Calculated properties

r²SCAN run on Au5InGa (space group P4/mmm) finished: Au 5d projected DOS at the Fermi level (states/eV per Au atom) = 0.085, In 5s projected DOS at the Fermi level (states/eV per In atom) = 0.12, In 5p projected DOS at the Fermi level (states/eV per In atom) = 0.35, Ga 4s projected DOS at the Fermi level (states/eV per Ga atom) = 0.080, Ga 4p projected DOS at the Fermi level (states/eV per Ga atom) = 0.35
r²SCAN run on Sc4Ru3Sn (space group R-3m) finished: Sc 3d projected DOS at the Fermi level (states/eV per Sc atom) = 0.43, Ru 4d projected DOS at the Fermi level (states/eV per Ru atom) = 0.30, Sn 5s projected DOS at the Fermi level (states/eV per Sn atom) = 0.027, Sn 5p projected DOS at the Fermi level (states/eV per Sn atom) = 0.20
r²SCAN run on Sc5Hf3N8 (space group R-3m) finished: Sc 3d projected DOS at the Fermi level (states/eV per Sc atom) = 0.31, Hf 5d projected DOS at the Fermi level (states/eV per Hf atom) = 0.34, N 2p projected DOS at the Fermi level (states/eV per N atom) = 0.066
r²SCAN run on ScFeGa2 (space group Pnma) finished: Sc 3d projected DOS at the Fermi level (states/eV per Sc atom) = 0.54, Fe 3d projected DOS at the Fermi level (states/eV per Fe atom) = 0.64, Ga 4s projected DOS at the Fermi level (states/eV per Ga atom) = 0.015, Ga 4p projected DOS at the Fermi level (states/eV per Ga atom) = 0.19